Formula & Space group & System & Theory & Calculated band gap [eV] & experimental value \\
\hline
IrLa3 & #62 & - & mBEEF & 0.00 & - \\
Ir (iridium) & #166 & (10-11) facet, d_slab = 11.7 Å & HISS & 0.00 & bulk Ir (fcc, Fm-3m): band gap = 0 eV (a metal, no gap) \\
AgCa4Mg3Sr4 & #1 & - & PBEsol & 0.00 & - \\
CaSe3Sn2 & #12 & - & PBEsol+SOC & 0.40 & - \\